We ran rev-vdW-DF2//r2SCAN+rVV10 on an inhibitor layer of hexamethyldisilazane (bound by SiMe3(NHSiMe3) → Si2C6H18N* + ½ H2) on bare Cu(111) (1.48 nm² cell) (remark: r2SCAN+rVV10 missed its lab check on layers' densities and losses; the full layer is unfavourable at 200 °C and 100 Pa; this layer may not form) and found that its reaction energy per newly adsorbed molecule as the surface density rises from 2 to 2.7 molecules/nm² is 0.25 eV and its reaction energy per newly adsorbed molecule as the surface density rises from 2.7 to 3.4 molecules/nm² is 2.45 eV.